Relaxed structures from a DFT study of the reaction CH3CH2OH* + I* → CH3CH2O* + HI* on Mo(110) precovered with 5.3 I per nm²

They can include metastable forms and reference structures, such as a clean host or a free molecule. Learned potentials proposed many of the starting structures, and made any amorphous part.

A slab (I6Mo64), relaxed in rev-vdW-DF2 with the first 32 atoms held:
70
Lattice="10.9074 0 0 -3.6358 10.2836 0 0 0 25" pbc="T T F"
Mo 0 0 6
Mo 2.727 0 6
Mo 5.454 0 6
Mo 8.181 0 6
Mo -0.909 2.571 6
Mo 1.818 2.571 6
Mo 4.545 2.571 6
Mo 7.272 2.571 6
Mo -1.818 5.142 6
Mo 0.909 5.142 6
Mo 3.636 5.142 6
Mo 6.363 5.142 6
Mo -2.727 7.713 6
Mo 0 7.713 6
Mo 2.727 7.713 6
Mo 5.454 7.713 6
Mo 0.909 1.285 8.226
Mo 3.636 1.285 8.226
Mo 6.363 1.285 8.226
Mo 9.089 1.285 8.226
Mo 0 3.856 8.226
Mo 2.727 3.856 8.226
Mo 5.454 3.856 8.226
Mo 8.181 3.856 8.226
Mo -0.909 6.427 8.226
Mo 1.818 6.427 8.226
Mo 4.545 6.427 8.226
Mo 7.272 6.427 8.226
Mo -1.818 8.998 8.226
Mo 0.909 8.998 8.226
Mo 3.636 8.998 8.226
Mo 6.363 8.998 8.226
Mo 4.552 2.571 10.45
Mo 9.991 2.57 10.449
Mo 6.353 5.149 10.414
Mo 4.554 10.276 10.414
Mo 2.716 0.005 10.464
Mo 5.444 0.005 10.479
Mo 1.818 2.57 10.479
Mo 7.272 2.571 10.473
Mo -1.808 5.136 10.48
Mo 0.92 5.135 10.464
Mo 3.635 5.159 10.468
Mo -2.717 7.699 10.463
Mo 0.001 7.712 10.482
Mo 2.718 7.725 10.462
Mo 5.455 7.713 10.465
Mo 7.272 10.266 10.467
Mo 6.423 1.229 12.562
Mo 0.857 1.298 12.565
Mo 9.116 1.261 12.643
Mo 2.779 3.843 12.566
Mo 5.428 3.879 12.644
Mo 8.122 3.911 12.562
Mo -0.851 6.399 12.605
Mo 4.612 6.402 12.581
Mo 7.249 6.455 12.646
Mo 0.854 9.027 12.606
Mo 3.659 8.969 12.643
Mo 6.299 9.02 12.581
Mo 3.647 1.282 12.746
Mo -0.01 3.855 12.744
Mo 1.825 6.455 12.734
Mo -1.824 8.97 12.733
I 5.342 2.281 14.949
I 9.2 2.857 14.949
I 1.941 0.519 14.982
I 1.694 4.622 14.982
I -2.196 6.994 14.989
I 2.199 8.427 14.989
